Calculated properties

## MAX-phase GaV$_{2}$C, F substituting for C ($\mathrm{F_{C}}$), 1 in 8
DFT-HSE06 results
substitution energy: 0.95 eV

## ordered Ge$_{0.5}$Sn$_{1.5}$SiC (P1, triclinic)
DFT-r2SCAN results
ρ: 5.447 g cm⁻³
mean nearest-neighbour (NN) spacing: 2.154 Å
a-axis length: 5.383 Å
lattice parameter b: 5.476 Å
lattice parameter c: 6.448 Å
mean nearest-neighbour (NN) distance of germanium for a coordination number of 4: 2.546 Å

## Tl$_{2}$K$_{4}$Rb$_{2}$SeCl$_{7}$ (C2/m, monoclinic), close pair
DFT-r2SCAN results
pair interaction energy (negative = attractive): -0.611 eV

## ReWS$_{4}$ (P$\bar{1}$, triclinic)
rev-vdW-DF2 results
near-Fermi-level density of states (DOS, window half-width ≈ 0.4 eV): 0.311 states/eV per atom

## C40 CrSi$_{2}$ (P6$_{2}$22, hexagonal), Sn substituting for Si ($\mathrm{Sn_{Si}}$), 1 in 18
DFT-HSE06 results
calculated largest E$_{g}$ near the Fermi energy: 1.273 eV
calculated energy gap between occupied and unoccupied states: 1.273 eV
expt.: undoped CrSi2 (P6222): band gap 0.3 eV (300 K)

## RhRuSrP$_{2}$ (I$\bar{4}$m2, tetragonal), (100) face, 7.9 Å film
DFT-HSE06 results
work function Φ: 4.18 eV

## Pb3Sn2S3Se2 (I4mm), (110) surface, 8.9 Å film
DFT-PBEsol results
electron affinity χ: 3.65 eV

## MoSi$_{2}$ (Pnma, orthorhombic), (001) face, 16.7 Å film
BLYP results
near-Fermi-level density of states (DOS, window half-width ≈ 0.2 eV): 0.193 states/eV per atom

## D022 Al$_{3}$V, Au substituting for Al ($\mathrm{Au_{Al}}$) (site 2 of 2), 1 in 27
DFT (LDA) results
remark: doubtful: it includes the strain energy of another functional's geometry
substitution energy: -0.09 eV

## ordered Cs$_{1.5}$Rb$_{0.5}$LiSb (Pm, monoclinic)
DFT-r2SCAN results
mean nearest-neighbour (NN) distance of cesium for a coordination number of 15: 4.237 Å
mean nearest-neighbour (NN) distance of rubidium for a coordination number of 15: 4.244 Å

## ordered Mg$_{0.5}$Hg$_{0.5}$SiP$_{2}$ (I$\bar{4}$, tetragonal)
DFT (LDA) results
harmonic mean of the directional hole effective masses: 0.373 m_0
arithmetic mean of the Voigt and Reuss shear moduli: 39.18 GPa
Hill-averaged Young's modulus: 102.4 GPa
c$_{11}$: 128.6 GPa
c$_{12}$: 69.38 GPa
c$_{13}$: 71.96 GPa

## TiAl3-type Pd$_{3}$Ta, Y substituting for Pd ($\mathrm{Y_{Pd}}$) (site 2 of 2), 1 in 27
DFT-r2SCAN results
substitution energy: 1.90 eV

## Zr2SbP (P63/mmc)
vdW-DF-cx results
calculated bandgap energy: 0.00 eV

## Fe6Ge2P (P-62m), (10-10) surface, 21.8 Å film
DFT-HSE06 results
near-Fermi-level density of states (DOS, window half-width ≈ 0.2 eV): 0.304 states/eV per atom
spin polarization near E$_{F}$: 14.39 %
maximum atom-resolved spin moment: 3.101 μB

## AgYBaS$_{2}$Se (Cmcm, orthorhombic), As substituting for Se ($\mathrm{As_{Se}}$), 1 in 6
DFT-HSE06 results
remark: doubtful: it includes the strain energy of another functional's geometry
substitution energy: 2.55 eV

## ordered Cd$_{0.5}$Mg$_{0.125}$Zn$_{0.375}$O (P1, triclinic)
HSEsol results
remark: doubtful: it includes the strain energy of another functional's geometry
excess enthalpy over a mechanical mixture of Cm CdZnO$_{2}$ and Cm CdMgO$_{2}$: -1.341 meV/atom

## Ga$_{7}$PAs$_{6}$ (Cm, monoclinic), neutral vacant Ga site ($\mathrm{Va_{Ga}}$) (site 6 of 7), 42-atom cell
DFT-r2SCAN results
remark: doubtful: the moment doesn't fit the electron count, so bands are partly filled on this k-mesh
total magnetic moment per cell: 0.501 μB
maximum atom-resolved spin moment: 0.081 μB

## Sn$_{2}$Pd$_{6}$Si (P$\bar{6}$2m, hexagonal), (10$\bar{1}$0) face, 6.0 Å film
DFT-HSE06 results
calculated bandgap energy: 0.00 eV

## Zn2GaPN4 (I-4), (100) surface, 4.5 Å film
vdW-DF2 results
calculated E$_{g}$^dir: 0.961 eV

## Bi$_{2}$O$_{2}$S (Pnnm, orthorhombic), (001) face, 7.6 Å film
DFT-r2SCAN results
surface energy σ: 0.54 J/m2

## SrFeCoSi2 (I-4m2)
PET-OMat-S (machine-learned potential) results
c$_{44}$: 67.55 GPa
Poisson's ratio (Voigt–Reuss–Hill average): 0.170
longitudinal sound velocity v$_{l}$ (polycrystalline): 5.527 km/s
shear sound speed (polycrystalline): 3.486 km/s
elastic-constant Debye temperature T$_{D}$: 445.0 K

## AgFeY$_{3}$ (P2$_{1}$/m, monoclinic), (010) face, 7.6 Å film
DFT-PBEsol results
calculated bandgap energy: 0.00 eV

## HfZnN$_{2}$ (P3m1, trigonal)
PET-OMat-S (machine-learned potential) results
E$_{form}$: -1.05 eV/atom

## ordered Sr$_{0.25}$Ca$_{0.75}$Pd (P4/mmm, tetragonal), neutral Ca interstitial ($\mathrm{Ca_{i}}$), 32-atom cell, from the pure elements
DFT-r2SCAN results
ΔE$_{f}$: 2.08 eV